Simulation summary

[r2SCAN+rVV10] Zn (0001) on a HfSi (111) (FeB type) substrate: work of adhesion Wad (at most 2γ_metal) = 1.02 J/m²
[r2SCAN+rVV10] Au (111) on a V-ended VB2 (0001) (aluminium diboride type) substrate: work of adhesion Wad (at most 2γ_metal) = 2.68 J/m²